DFT results

compound & case & theory & remark & equilibrium trap charge state with E_F at E_v of Si [e] & equilibrium defect charge for the Fermi level at E_C of Si [e] \\
\hline
H interstitial close to the Si(110)/SiO2 interface & 0.0 Å into the Si from interface 2, bonded to 1 O at charge +1, bonded to 1 Si at charge -1 & TASK & one site in one model; shallow levels aren't counted; its depth differs with its charge & 1 & -1 \\